First-principles data

Cu₂HgPbSeTe₃ (Cm) was studied in rSCAN, where its calculated energy gap equals 0.00 eV. HfTi₄N₅ (Immm) was studied in PBEsol, where its calculated energy gap equals 0.00 eV. Within WC, YPt2Ge2 (P4/nmm) (at 12 GPa) is found to have an electronic DOS in a window of about ±0.2 eV centered on the Fermi energy of 0.408 states/eV per atom. Pb₄Sn₄SeTe₇ (R3m) (at 1.5 GPa) was studied in r2SCAN, where its unit-cell parameter a equals 4.485 Å, its lattice parameter c equals 87.90 Å, its calculated density equals 7.404 g/cm3, its avg. NN distance rNN equals 3.146 Å, its smallest first-neighbour distance of tin equals 3.143 Å and its longest center-to-vertex distance in the Sn coordination polyhedron equals 3.169 Å. SrLa₂SnO₆ (R3) (R3 order with 40% unlike pairs) was studied in PBEsol (remark: doubtful: a label or description may not fit the structure that was computed), where its total energy minus that of the R3 configuration in which 71% of pairs are unlike equals 7.101 meV/atom. Si4Ge3Sn (Cmm2) was studied in HSEsol, where its calculated energy gap equals 0.55 eV. Within r2SCAN, Sr₂Ni₂Al (Immm) is found to have a formation energy per atom of -0.17 eV/atom. TiNb2Mn3 (P4/mmm) (+3.6% uniaxial strain along [001]) was studied in vdW-DF, where its DOS spin polarization near EF equals -14.59 % and its largest single-site spin moment (m_max) equals 0.167 Bohr magnetons.